[HSE06 hybrid DFT] rhombohedral Al1 Cd1 S1 Sb1 (R3m, No. 160): theoretical E_g^dir = 1.05 eV
[HSE06 hybrid DFT] monoclinic Bi4 Mn3 O12 Sc1 (C2, No. 5): theoretical E_g^dir = 2.71 eV, ρ = 8.02 g/cm3
[HSE06 hybrid DFT] VO (Pmmn): theoretical E_g^dir = 3.60 eV, ρ = 5.64 g/cm3, decomposition energy ΔE_d (compound minus competing phases) = -39 meV per atom; vs measured: VO (Fm-3m): density 5.758 g/cm³
[HSE06 hybrid DFT] tetragonal As1 In4 P3 (I-42m, No. 121): theoretical E_g^dir = 1.10 eV
[HSE06 hybrid DFT] tetragonal Be1 Cu2 S4 Si1 (I-42m, No. 121): theoretical E_g^dir = 2.85 eV
[HSE06 hybrid DFT] tetragonal Be1 Cd1 P4 Si2 (I-4, No. 82): theoretical E_g^dir = 2.07 eV
[HSE06 hybrid DFT] monoclinic Ba2 F2 O2 (C2/m, No. 12): theoretical E_g^dir = 5.06 eV
[r2SCANh] B1 baria: theoretical E_g^dir = 3.11 eV, ρ = 6.01 g/cm3, decomposition energy ΔE_d (compound minus competing phases) = -520 meV per atom; vs measured: smallest direct gap 3.98 eV (NaCl type, single crystal, 2 K, direct gap at X point), density 5.992 g/cm³